According to LDA, a (110)-oriented bcc Ta surface (t_film = 9.4 Å) has a density of states within about 0.2 eV of the Fermi level of 1.326 states/eV per atom.

At the HSE06@PBE level, HfZr₃O₈ (#38) shows a calculated widest gap near the Fermi level of 6.180 eV and a calculated gap between filled and empty levels of 6.180 eV.

According to LDA, a (0001)-oriented δ-Ni₂Al₃ surface (#164) (t_film = 4.9 Å) has a density of states within about 0.2 eV of the Fermi level of 0.305 states/eV per atom.

At the PBE level, ScGaAl₂SiO₈ (#8) (remark: doubtful: the cell and its end members may not have kept one structure) shows an energy of mixing from Ga2Al2SiO8 and Sc2Al2SiO8 in the Cm structure of 40.39 meV/atom.

According to r2SCAN, Sb at the Hf position (SbHf) (5-fold site) in HfC (#186) (1/16 substitution) has a calculated widest gap near the Fermi level of 0.806 eV and a calculated gap between filled and empty levels of 0.000 eV.

At the PBEsol level, the (100) surface of CeFeSi (P4/nmm) (10.0 Å film) shows a magnetic moment of 0.00 μB per atom.

According to MACE-MPA-0 (machine-learned potential), YScSi₃N₄O₃ (#35) has a formation energy of -2.11 eV per atom.

At the r2SCAN level, Zn incorporated on the B sublattice in lithium nitridoborate (P4_2/mnm) (1/4 substitution) shows a calculated widest gap near the Fermi level of 2.645 eV and a calculated gap between filled and empty levels of 0.000 eV.

At the PBEsol level, a sheet of VOBr shows a lattice constant a of 3.363 Å, a lattice constant b of 3.835 Å and a height between the outermost atoms of 5.237 Å.

At the rev-vdW-DF2 level, a sheet of SnPt₂S₂Se₄ (#5) (layer count 1) shows an electron affinity of 4.52 eV.

At the SevenNet-0 (machine-learned potential) level, Ti₃W₃Al₂C₄ (#164) shows a formation energy of -0.53 eV per atom.

At the WC level, Zr₃GeO₈ (#10) shows an electron effective mass of 0.57 electron masses.

At the r2SCAN level, a (101̄0)-oriented hcp Hf surface (t_film = 8.2 Å) (remark: doubtful: it includes the strain energy of another functional's geometry) shows a surface energy of 2.08 J/m².

According to r2SCAN, Pb at the Al position (PbAl) in Ni₂GaAl (#225) (1/8 substitution) has a lattice constant a of 5.794 Å, a mean distance from the doped site to its 8 nearest neighbours of 2.609 Å and a change in volume per atom of 3.119 %.

According to LDA, a (112̄0)-oriented GaAl₃P₃As surface (#160) (t_film = 5.8 Å) has an ionization energy of 5.68 eV.

At the PBEsol level, Br substituting for Te (site 2 of 3) in a sheet of Bi2Sb2Se3Te3 (1 in 6) (remark: doubtful) shows a net spin moment of the cell of 0.292 μB and a largest spin moment on one atom of 0.020 μB.

At the PET-MAD-S 1.6 (machine-learned potential) level, the (110) surface of zinc-blende GaP (F-43m) (5.8 Å film) shows a surface energy of 0.92 J/m². As measured, it has a surface energy of 1.9 J/m² (zinc-blende, (110) face).

According to rigid-ion Morse (force field), GeTiSn₂O₈ (#160) (remark: doubtful: the cell and its end members may not have kept one structure) has an energy of mixing from GeTi3O8 and GeSn3O8 in the R3m structure of -9.233 meV/atom.

According to PBE, a neutral vacant Nb site (VNb) in HfTi₂NbN₄ (#25) (32-atom supercell, referenced to the pure elements) (remark: doubtful) has a formation energy of 1.14 eV.

At the EAM (force field) level, the (10-11) surface of NiAl4 (R-3m) (4.9 Å film) shows a surface energy of 1.14 J/m².

At the PBEsol level, a (110)-oriented fluorite-type CoSi₂ surface (t_film = 5.6 Å) shows a density of states within about 0.2 eV of the Fermi level of 0.484 states/eV per atom.

According to PBE, a (112̄0)-oriented Pb₄S₃Se surface (#166) (t_film = 10.5 Å) (remark: doubtful: it includes the strain energy of another functional's geometry) has a surface energy of 0.43 J/m².

According to PET-MAD-S 1.6+D3(BJ) (machine-learned potential), ZnCdIn₄Se₈ (#5) has a volume of 27.7 Å³ per atom.

According to PBE+D3(BJ), NbSnS₄ (#10) has a lattice constant a of 5.590 Å, a lattice constant b of 3.507 Å and a lattice constant c of 6.442 Å.